Simulation summary

DFT-r2SCAN predicts that the niobium copper phosphide NbCuP₂ (space group Pnma, no. 62) has a Re(ε) at 633 nm of 5.1 and an imaginary part of the dielectric function at 633 nm of 21.
DFT-r2SCAN gives intermetallic Sc₃NiCu₂ (space group Cmmm, no. 65) a Re(ε) at 633 nm of -1.8 and an imaginary part of the dielectric function at 633 nm of 6.4.
DFT-r2SCAN gives Sc₄Si₂N (space group I4/mmm, no. 139) a Re(ε) at 633 nm of 5.3 and an imaginary part of the dielectric function at 633 nm of 19.
DFT-r2SCAN gives intermetallic TiTaMnCo (space group F-43m, no. 216) a Re(ε) at 633 nm of 14 and an imaginary part of the dielectric function at 633 nm of 28.